r2SCAN run on NaTi₆Ta₄V₃NS₂₅ (#143) finished: formation energy = -1.32 eV per atom
r²SCAN+rVV10 run on LiCd2Zn2AlS6 (P1) finished: formation energy = -1.07 eV per atom
r2SCAN run on thallium zirconium sulfide (Tl₄ZrS₄) (#114) finished: formation energy = -0.87 eV per atom
r2SCAN run on perovskite lanthanum rhodium oxide finished: formation energy = -2.40 eV per atom
BEEF-vdW run on Nb-Co-Ga compound NbCoGa₅ (#123) finished: formation energy = -0.17 eV per atom
HSEsol run on Be2AlGeSiN5 (Cc) finished: formation energy = -1.18 eV per atom
r2SCAN run on barium titanium iridium oxide (Ba₃TiIr₂O₉) (#194) finished: formation energy = -2.38 eV per atom
PBE0 run on BaCaSiO₄ (#19) finished: formation energy = -3.13 eV per atom
r²SCAN+rVV10 run on Sr₁₀(AsO₄)₆(O₂) (#174) finished: formation energy = -2.53 eV per atom
r2SCAN run on KZr₃P₂S₂ (#166) finished: formation energy = -1.66 eV per atom
r²SCAN+U+rVV10 run on Fe(HSO₄)(SO₄) (#1) finished: formation energy = -1.49 eV per atom
optB86b-vdW run on LiGaNb₂Se₄Cl₃ (#146) finished: formation energy = -1.15 eV per atom
r2SCAN run on ScAl(BO₃)₂ (#148) finished: formation energy = -3.12 eV per atom
r2SCAN run on La₇PmBi₇IO₃₂ (#3) finished: formation energy = -2.10 eV per atom
r2SCAN run on strontium metagermanate (#2) finished: formation energy = -2.52 eV per atom
r²SCAN+U run on cobalt(II) metasilicate (#148) finished: formation energy = -2.30 eV per atom
HSE06 run on orthorhombic zinc germanium dinitride (#33) finished: formation energy = -0.26 eV per atom
r2SCAN run on zirconium silicide (Zr₅Si₄) (#193) finished: formation energy = -0.86 eV per atom; vs expt.: Zr5Si4 (P41212): formation enthalpy -195.3 kcal/mol, or -0.941 eV/atom (298 K)
r2SCAN run on Na₃GaO(O₂)₂ (#2) finished: formation energy = -1.30 eV per atom
HSE06+D3 run on hafnium molybdenum selenide (HfMo₃Se₈) (#156) finished: formation energy = -0.79 eV per atom
r²SCAN+rVV10 run on Cu15Sn16Br (R-3m) finished: formation energy = -0.01 eV per atom
HSE06+D3 run on C₁₂As₄N₁₂BrF₃₁ (#1) finished: formation energy = -1.25 eV per atom
r2SCAN run on calcium tin telluride (Ca₃SnTe₅) (#119) finished: formation energy = -1.25 eV per atom
r2SCAN run on bismuth orthoborate (#167) finished: formation energy = -1.97 eV per atom
r²SCAN+rVV10 run on MoIn26P26Cl (R3m) finished: formation energy = -0.30 eV per atom
r2SCAN run on scandium sulfide (ScS₂) (#12) finished: formation energy = -1.76 eV per atom
r2SCAN run on LuAgCu₃In₃Si₄S₁₆ (#81) finished: formation energy = -0.79 eV per atom
r2SCAN run on Ti₂CO (#129) finished: formation energy = -1.85 eV per atom
r2SCAN run on Y-Sc-Pt compound Y₃Sc₂Pt₃ (#193) finished: formation energy = -1.10 eV per atom
r2SCAN run on sodium calcium antimonide (NaCaSb) (#216) finished: formation energy = -0.96 eV per atom
r2SCAN run on Ti2NbAl (I4/mmm) finished: formation energy = -0.23 eV per atom
r2SCAN run on Hf4Zr3SbO16 (P1) finished: formation energy = -3.43 eV per atom